Cs2CaF4 (I4/mmm), Ba substituting for Cs, 1 in 10 | rev-vdW-DF2 (remark: doubtful: it includes the strain energy of another functional's geometry) | substitutional energy 0.79 eV
delta-Al3Ni2 (P-3m1), Mo-on-Al substitution (MoAl) (6-fold site), 1 in 18 | PBEsol (remark: doubtful) | substitutional energy 2.81 eV
RhPtCu6 (P4/mmm), Pd-on-Rh substitution (PdRh), 1 in 4 | rMS-RPBEl (remark: doubtful: it includes the strain energy of another functional's geometry) | substitutional energy -0.59 eV
Sr2Au5Al5 (Pmmm), Hg-on-Al substitution (HgAl) (next to 3 Al and 5 Au), 1 in 10 | r2SCAN-L (remark: doubtful: it includes the strain energy of another functional's geometry) | substitutional energy 0.74 eV
Pd7InSb2As2 (C2/m), P substituting for As, 1 in 8 | PBEsol | substitutional energy -0.33 eV
Mg2Cd2Se3Te (C2), Cl-on-Se substitution (ClSe) (site 2 of 2), 1 in 12 | PBEsol+D3(BJ) (remark: doubtful: it includes the strain energy of another functional's geometry) | substitutional energy 0.55 eV
ScCo3B2 (P6/mmm), Hf-on-Sc substitution (HfSc), 1 in 6 | PBEsol | substitutional energy -0.34 eV
Ta4FeP (P4/mcc), Pt-on-Fe substitution (PtFe), 1 in 4 | HSE06 | substitutional energy -2.21 eV
In2Au2Sn (P-3m1), Ga-on-Au substitution (GaAu), 1 in 12 | HSE06 (remark: doubtful: it includes the strain energy of another functional's geometry) | substitutional energy 0.49 eV
MgZnS2 (P-4m2), Br-on-S substitution (BrS), under +1.5% of biaxial strain in the (001) plane, 1 in 16 | SevenNet-l3i5 (machine-learned potential) | substitutional energy 0.51 eV
WMn2Si (P4/mmm), Ga substituting for Si, 1 in 8 | LDA (remark: doubtful: it includes the strain energy of another functional's geometry) | substitutional energy 0.92 eV
SrPtZn (Pnma), Ga substituting for Pt, 1 in 8 | r²SCAN | substitutional energy 1.59 eV
Hf2O (Pnnm), Cl-on-O substitution (ClO), 1 in 8 | r2SCAN+D3(BJ) | substitutional energy 4.97 eV
Tb2NiAs2 (P63/mmc), Ag substituting for Ni, 1 in 6 | MACE-MPA-0 (machine-learned potential) | substitutional energy 1.01 eV
paramontroseite VO2 (Pnma), La-on-vanadium substitution (La_V), 1 in 8 | r²SCAN | substitutional energy -2.36 eV
HfTe (P4/nmm), Mo-on-Hf substitution (MoHf), 1 in 16 | r2SCAN+D3(BJ) | substitutional energy 2.06 eV
Sc2AlSi2 (C2/m), Sb-on-Si substitution (SbSi), 1 in 12 | r²SCAN | substitutional energy 0.67 eV
MgCu2SnTe4 (I-42m), Hf-on-Sn substitution (HfSn), 1 in 4 | r2SCAN+SOC | substitutional energy -1.10 eV
zinc-blende InAs (F-43m), Ti-on-In substitution (TiIn), 1 in 16 | LDA (remark: doubtful: it includes the strain energy of another functional's geometry) | substitutional energy 0.37 eV
Y5Ge3 (P63/mcm), Ga-on-Ge substitution (GaGe), 1 in 12 | vdW-DF3-opt2 (remark: doubtful: it includes the strain energy of another functional's geometry) | substitutional energy 0.88 eV
In2Ga5P7 (Cm), Hf-on-In substitution (HfIn) (site 2 of 2), 1 in 4 | LDA (remark: doubtful: it includes the strain energy of another functional's geometry) | substitutional energy 0.36 eV
Ta3V2CN4 (P-6m2), Ti substituting for Ta (site 1 of 2), 1 in 12 | r²SCAN | substitutional energy -0.38 eV
ZrNi2Si2 (I4/mmm), Ti-on-Zr substitution (TiZr), 1 in 5 | PBEsol | substitutional energy 1.07 eV
La4Ti3O12 (R-3), Au-on-Ti substitution (AuTi) (site 1 of 2), 1 in 6 | r²SCAN | substitutional energy 11.27 eV